First-principles data

According to r2SCAN+rVV10, SmNd2Rb3Te6 (C2/m) has a volume of 38.5 Å³ per atom.
According to r2SCAN+rVV10, ZnLuRbS3 (Cmcm) has an elastic constant (C11) of 94.5 GPa, an elastic constant (C12) of 18.8 GPa, an elastic constant (C13) of 15.3 GPa, an elastic constant (C22) of 46.2 GPa, an elastic constant (C23) of 12.0 GPa and an elastic constant (C33) of 108 GPa.
According to r2SCAN, InPt9Hf2 (P4/mmm) has a colour CIELAB (L*) of 82, a colour CIELAB (a*) of 0.00, a colour CIELAB (b*) of 1 and a colour CIELAB (C*) of 1.
According to r2SCAN+rVV10, ordered CsBr0.4Cl0.6 (C2/m) has a hole mass (along b) of 4.2 m_e and a hole mass (at 7° from a) of 18 m_e.